compound	symmetry	method	calculated band gap [eV]
SnSb4Te7	P-3m1	r2SCAN+rVV10	0.3
Cs3Ge2Cl7	No. 139	r2SCAN+rVV10	1.4